Simulation summary

β-Si<sub>3</sub>N<sub>4</sub>, Sn<sub>Si</sub>, charge state -2, off-site Sn (interstitial–vacancy-like), free-carrier scattering neglected, directionally averaged by r²SCAN + T-matrix and Boltzmann transport (remark: this method missed its lab check on dopants that give free carriers; the defect's scattering is probably a little low; rough, as it's largely extrapolated to long waves; this method makes the pure crystal's conductivity far too high) => lattice thermal conductivity at 300 K for a defect concentration of 1 × 10²¹ cm⁻³ 20.8 W/(m·K)
zincblende BP, Ta<sub>B</sub>, neutral charge state, spin magnetic moment 2 μ<sub>B</sub> by r²SCAN + T-matrix and Boltzmann transport (remark: this method missed its lab check; leaves out scattering by the defect's spin or reorientation) => κ<sub>L</sub> at 300 K with 1 × 10¹⁷ defects/cm³ 466 W/(m·K), k<sub>L</sub> (300 K, defect conc. 1e18 cm⁻³) 431 W/(m·K), lattice thermal conductivity at 300 K for a defect concentration of 1 × 10¹⁹ cm⁻³ 293 W/(m·K), k<sub>ph</sub> (300 K, defect conc. 1e20 cm⁻³) 103 W/(m·K)
4H-SiC, Ga<sub>C</sub>, 4H, C(h) site, charge state +1, 2 unpaired electrons, free-carrier scattering neglected, directionally averaged by r²SCAN + T-matrix and Boltzmann transport (remark: this method missed its lab check on dopants that give free carriers; the defect's scattering is probably a little low; leaves out scattering by the defect's spin or reorientation; rough, as it's largely extrapolated to long waves) => lattice thermal conductivity at 300 K for a defect concentration of 1 × 10²¹ cm⁻³ 48.1 W/(m·K)
cubic GaP by HSE06 (partly with r²SCAN force constants) + Boltzmann transport (3- and 4-phonon and isotope scattering) (remark: only informally compared with measurements) => lattice thermal conductivity κ<sub>L</sub> at 300 K for a boundary mean free path of 20 nm 8.39 W/(m·K), lattice thermal conductivity κ<sub>L</sub> at 300 K for a boundary mean free path of 100 nm 23.5 W/(m·K), lattice thermal conductivity κ<sub>L</sub> at 300 K for a boundary mean free path of 1000 nm 63.0 W/(m·K)
wurtzite InN (P6<sub>3</sub>mc), N vacancy, 1E20 defects/cc, defect charge +3, free-carrier scattering off by HSE06 (partly with r²SCAN force constants) + T-matrix and Boltzmann transport (remark: the same calculation in r2SCAN missed its lab check on dopants that give free carriers; the defect's scattering is probably a little low; a lower structure may have been missed; this charge state may not be the stable one) => 300 K lattice thermal conductivity k<sub>⊥c</sub> 43.2 W/(m·K), c-axis lattice thermal conductivity κ<sub>L</sub> at 300 K 45.5 W/(m·K)
cubic BAs (F-43m), W on B's site, charge -1, W relaxed off the site, like an interstitial beside a vacancy, no free-carrier scattering by HSE06 (partly with r²SCAN force constants) + T-matrix and Boltzmann transport (remark: the same calculation in r2SCAN missed its lab check on dopants that give free carriers; rough, as its electronic state depends on the k-points; rough, as it relaxed to another structure than r2SCAN's; that move may be an artifact of one k-point) => κ<sub>L</sub> at 300 K with 1 × 10¹⁷ defects/cm³ 1510 W/(m·K), k<sub>L</sub> (300 K, defect conc. 1e18 cm⁻³) 945 W/(m·K), lattice thermal conductivity at 300 K for a defect concentration of 1 × 10¹⁹ cm⁻³ 264 W/(m·K), k<sub>ph</sub> (300 K, defect conc. 1e20 cm⁻³) 73.1 W/(m·K)
cubic diamond (C), Zn<sub>i</sub>, charge state -1, 1 unpaired electron, free-carrier scattering neglected by r²SCAN + T-matrix and Boltzmann transport (remark: this method missed its lab check on dopants that give free carriers; leaves out scattering by the defect's spin or reorientation; rough, as it's largely extrapolated to long waves) => lattice thermal conductivity at 300 K for a defect concentration of 1 × 10²¹ cm⁻³ 137 W/(m·K)
zincblende AlP, As<sub>Al</sub>, uncharged defects, concentration 1×10^20 cm^-3 by r²SCAN + T-matrix and Boltzmann transport (remark: this method missed its lab check) => lattice thermal conductivity at 300 K with defect scattering from the mass difference only 61.0 W/(m·K), lattice thermal conductivity at 300 K with defect scattering from force-constant changes only 44.7 W/(m·K)
bixbyite In2O3 (Ia-3), Zr on In's site, C2-symmetric In site, charge +1, no free-carrier scattering, 1e20 defects/cm³ by r²SCAN + T-matrix and Boltzmann transport (remark: this method missed its lab check on dopants that give free carriers) => lattice thermal conductivity at 300 K with defect scattering from the mass difference only 13.4 W/(m·K)
wurtzite AlN (P63mc), Pt on Al's site, neutral, 3 unpaired electrons, 1e20 defects/cm³, averaged over directions by HSE06 (partly with r²SCAN force constants) + T-matrix and Boltzmann transport (remark: the same calculation in r2SCAN missed its lab check; leaves out scattering by the defect's spin or reorientation) => lattice thermal conductivity at 300 K with defect scattering from the mass difference only 119 W/(m·K), lattice thermal conductivity at 300 K with defect scattering from force-constant changes only 190 W/(m·K)
zincblende InAs (F-43m), B<sub>In</sub>, uncharged defects, concentration 1×10^20 cm^-3 by PBEsol (partly with r²SCAN force constants) + T-matrix and Boltzmann transport (remark: the same calculation in r2SCAN missed its lab check; the host's gap nearly or wholly closes in this functional) => lattice thermal conductivity κ<sub>L</sub> at 300 K for a boundary mean free path of 20 nm 2.45 W/(m·K), lattice thermal conductivity κ<sub>L</sub> at 300 K for a boundary mean free path of 100 nm 4.65 W/(m·K), lattice thermal conductivity κ<sub>L</sub> at 300 K for a boundary mean free path of 1000 nm 8.59 W/(m·K)
diamond cubic Si (Fd-3m), Mo on Si's site, neutral, 2 unpaired electrons, 1e20 defects/cm³ by PBEsol (partly with r²SCAN force constants) + T-matrix and Boltzmann transport (remark: the same calculation in r2SCAN missed its lab check; leaves out scattering by the defect's spin or reorientation; from a small supercell, whose images affect the defect strongly) => lattice thermal conductivity at 300 K with defect scattering from the mass difference only 73.7 W/(m·K), lattice thermal conductivity at 300 K with defect scattering from force-constant changes only 77.1 W/(m·K)
ZnInGaO4 (R3m), N on O's site, ordered model, (3 Ga + 1 Zn)-coordinated O site, charge -1, no free-carrier scattering, 1e20 defects/cm³ by PBEsol (partly with r²SCAN force constants) + T-matrix and Boltzmann transport (remark: the same calculation in r2SCAN missed its lab check on dopants that give free carriers; the defect's scattering is probably a little low; the real, disordered material conducts heat much less well) => 300 K lattice thermal conductivity k<sub>⊥c</sub> 24.6 W/(m·K), c-axis lattice thermal conductivity κ<sub>L</sub> at 300 K 17.9 W/(m·K)
cassiterite (SnO<sub>2</sub>), Na<sub>Sn</sub>, 1E20 defects/cc, defect charge -3, free-carrier scattering off by HSE06 (partly with r²SCAN force constants) + T-matrix and Boltzmann transport (remark: the same calculation in r2SCAN missed its lab check on dopants that give free carriers; the defect's scattering is probably a little low; the change in the bonds probably reaches beyond the atoms calculated) => 300 K lattice thermal conductivity k<sub>⊥c</sub> 29.9 W/(m·K), c-axis lattice thermal conductivity κ<sub>L</sub> at 300 K 40.4 W/(m·K)
zincblende AlAs (F-43m), O<sub>As</sub>, charge state -1, off-center O, free-carrier scattering neglected, defect concentration 1×10²⁰ cm⁻³ by HSE06 (partly with r²SCAN force constants) + T-matrix and Boltzmann transport (remark: the same calculation in r2SCAN missed its lab check on dopants that give free carriers) => lattice thermal conductivity at 300 K with defect scattering from the mass difference only 60.0 W/(m·K)
AlSb (F-43m), O on Sb's site, charge -1, O relaxed off the site, no free-carrier scattering, 1e20 defects/cm³ by r²SCAN + T-matrix and Boltzmann transport (remark: this method missed its lab check on dopants that give free carriers; the defect's scattering is probably a little low) => lattice thermal conductivity κ<sub>L</sub> at 300 K for a boundary mean free path of 20 nm 3.39 W/(m·K), lattice thermal conductivity κ<sub>L</sub> at 300 K for a boundary mean free path of 100 nm 5.43 W/(m·K), lattice thermal conductivity κ<sub>L</sub> at 300 K for a boundary mean free path of 1000 nm 7.25 W/(m·K)
β-Ga<sub>2</sub>O<sub>3</sub>, Pt<sub>Ga</sub>, direction-averaged, octahedral Ga position, defect charge +1, N<sub>defect</sub> = 1 x 10^20 cm^-3, carrier scattering of phonons omitted by PBEsol (partly with r²SCAN force constants) + T-matrix and Boltzmann transport (remark: the same calculation in r2SCAN missed its lab check on dopants that give free carriers) => lattice thermal conductivity at 300 K with defect scattering from the mass difference only 14.1 W/(m·K)
BN (F-43m), Mo on B's site, charge +1, 2 unpaired electrons, no free-carrier scattering by r²SCAN + T-matrix and Boltzmann transport (remark: this method missed its lab check on dopants that give free carriers; the defect's scattering is probably a little low; leaves out scattering by the defect's spin or reorientation) => κ<sub>L</sub> at 300 K with 1 × 10¹⁷ defects/cm³ 809 W/(m·K), k<sub>L</sub> (300 K, defect conc. 1e18 cm⁻³) 778 W/(m·K), lattice thermal conductivity at 300 K for a defect concentration of 1 × 10¹⁹ cm⁻³ 646 W/(m·K), k<sub>ph</sub> (300 K, defect conc. 1e20 cm⁻³) 312 W/(m·K), lattice thermal conductivity at 300 K for a defect concentration of 1 × 10²¹ cm⁻³ 79.2 W/(m·K)
zincblende Ge<sub>0.5</sub>Si<sub>0.5</sub>, Mg<sub>i</sub>, modeled as ordered, charge state q = +2, no phonon scattering by electrons or holes by r²SCAN + T-matrix and Boltzmann transport (remark: this method missed its lab check on dopants that give free carriers; the real, disordered material conducts heat much less well) => κ<sub>L</sub> at 300 K with 1 × 10¹⁷ defects/cm³ 128 W/(m·K), k<sub>L</sub> (300 K, defect conc. 1e18 cm⁻³) 127 W/(m·K), lattice thermal conductivity at 300 K for a defect concentration of 1 × 10¹⁹ cm⁻³ 120 W/(m·K), k<sub>ph</sub> (300 K, defect conc. 1e20 cm⁻³) 85.8 W/(m·K), lattice thermal conductivity at 300 K for a defect concentration of 1 × 10²¹ cm⁻³ 38.8 W/(m·K)
corundum (Al<sub>2</sub>O<sub>3</sub>), Ge<sub>Al</sub>, charge state +1, free-carrier scattering neglected, defect concentration 1 × 10²⁰ cm⁻³, directionally averaged by HSE06 (partly with r²SCAN force constants) + T-matrix and Boltzmann transport (remark: the same calculation in r2SCAN missed its lab check on dopants that give free carriers) => lattice thermal conductivity at 300 K with defect scattering from the mass difference only 32.4 W/(m·K)
monoclinic ZrO2 (P21/c), Al on Zr's site, charge -1, no free-carrier scattering, 1e20 defects/cm³, axes a < b < c by HSE06 (partly with r²SCAN force constants) + T-matrix and Boltzmann transport (remark: the same calculation in r2SCAN missed its lab check on dopants that give free carriers; the defect's scattering is probably a little low; the host's anharmonic force constants fit less well than usual) => lattice contribution to the thermal conductivity parallel to a at 300 K 9.49 W/(m·K), b-axis lattice thermal conductivity κ<sub>lat</sub> at 300 K 11.2 W/(m·K), κ<sub>lat</sub> normal to the ab plane at 300 K 8.43 W/(m·K)
rocksalt MgO, Na<sub>Mg</sub>, 1E20 defects/cc, defect charge -1, free-carrier scattering off by r²SCAN + T-matrix and Boltzmann transport (remark: this method missed its lab check on dopants that give free carriers; the defect's scattering is probably a little low) => lattice thermal conductivity κ<sub>L</sub> at 300 K for a boundary mean free path of 20 nm 18.4 W/(m·K), lattice thermal conductivity κ<sub>L</sub> at 300 K for a boundary mean free path of 100 nm 30.3 W/(m·K), lattice thermal conductivity κ<sub>L</sub> at 300 K for a boundary mean free path of 1000 nm 41.5 W/(m·K)
zincblende GaAs, Sn<sub>Ga</sub>, 1E20 defects/cc, defect charge +1, free-carrier scattering off by PBEsol (partly with r²SCAN force constants) + T-matrix and Boltzmann transport (remark: the same calculation in r2SCAN missed its lab check on dopants that give free carriers; the defect's scattering is probably a little low) => lattice thermal conductivity κ<sub>L</sub> at 300 K for a boundary mean free path of 20 nm 5.58 W/(m·K), lattice thermal conductivity κ<sub>L</sub> at 300 K for a boundary mean free path of 100 nm 11.6 W/(m·K), lattice thermal conductivity κ<sub>L</sub> at 300 K for a boundary mean free path of 1000 nm 21.0 W/(m·K)
wurtzite ZnO (P6<sub>3</sub>mc), Ge<sub>Zn</sub>, charge state +2, free-carrier scattering neglected, defect concentration 1 × 10²⁰ cm⁻³, directionally averaged by r²SCAN + T-matrix and Boltzmann transport (remark: this method missed its lab check on dopants that give free carriers) => lattice thermal conductivity at 300 K with defect scattering from the mass difference only 47.9 W/(m·K)
m-HfO<sub>2</sub>, C<sub>Hf</sub>, neutral, C relaxed off the site, like an interstitial beside a vacancy, 1e20 defects/cm³, axes a < b < c by PBEsol (partly with r²SCAN force constants) + T-matrix and Boltzmann transport (remark: the same calculation in r2SCAN missed its lab check; the host's anharmonic force constants fit less well than usual) => lattice contribution to the thermal conductivity parallel to a at 300 K 9.46 W/(m·K), b-axis lattice thermal conductivity κ<sub>lat</sub> at 300 K 10.5 W/(m·K), κ<sub>lat</sub> normal to the ab plane at 300 K 8.33 W/(m·K)
cubic InP (F-43m), Si<sub>i</sub>, +2 charge state, excluding phonon scattering by free carriers by PBEsol (partly with r²SCAN force constants) + T-matrix and Boltzmann transport (remark: the same calculation in r2SCAN missed its lab check on dopants that give free carriers; the defect's scattering is probably a little low) => κ<sub>L</sub> at 300 K with 1 × 10¹⁷ defects/cm³ 51.0 W/(m·K), k<sub>L</sub> (300 K, defect conc. 1e18 cm⁻³) 49.7 W/(m·K), lattice thermal conductivity at 300 K for a defect concentration of 1 × 10¹⁹ cm⁻³ 40.9 W/(m·K), k<sub>ph</sub> (300 K, defect conc. 1e20 cm⁻³) 22.1 W/(m·K), lattice thermal conductivity at 300 K for a defect concentration of 1 × 10²¹ cm⁻³ 11.4 W/(m·K)
rutile GeO2 (P42/mnm), Y on Ge's site, charge -1, no free-carrier scattering, 1e20 defects/cm³, averaged over directions by r²SCAN + T-matrix and Boltzmann transport (remark: this method missed its lab check on dopants that give free carriers; the defect's scattering is probably a little low; rough, as an atom is too loosely held to be harmonic) => lattice thermal conductivity at 300 K with defect scattering from force-constant changes only 40.3 W/(m·K)
diamond-cubic Ge, Ni<sub>i</sub>, neutral charge state by PBEsol (partly with r²SCAN force constants) + T-matrix and Boltzmann transport (remark: the same calculation in r2SCAN missed its lab check; the host's gap nearly or wholly closes in this functional; rough, as an atom is too loosely held to be harmonic; sensitive to a small gap between the defect's levels) => κ<sub>L</sub> at 300 K with 1 × 10¹⁷ defects/cm³ 49.9 W/(m·K), k<sub>L</sub> (300 K, defect conc. 1e18 cm⁻³) 49.5 W/(m·K), lattice thermal conductivity at 300 K for a defect concentration of 1 × 10¹⁹ cm⁻³ 46.7 W/(m·K), k<sub>ph</sub> (300 K, defect conc. 1e20 cm⁻³) 35.0 W/(m·K), lattice thermal conductivity at 300 K for a defect concentration of 1 × 10²¹ cm⁻³ 18.4 W/(m·K)